Computed values

We ran HSE06 ΔSCF on r2SCAN+rVV10 geometries on a surface Hf atom (bonded to 5 O, and to F of the adsorbate; 1.4 Å below the adsorbate-free surface's top heavy atom) beside intact adsorbed CHF3 on pristine (001) facet of m-HfO₂ (θ = 0.95 nm⁻²) (remark: its lab check passed, but had no case like this; the surface is metastable, as it has a lower form; its calibration, in a metal, may not carry over; a bond of the surface opens; less sure for a transition metal in a compound) and found that its EB(Hf 4f7/2) (adsorbate-free surface E_vac = 0, calibrated to one experimental line) is 22.40 eV.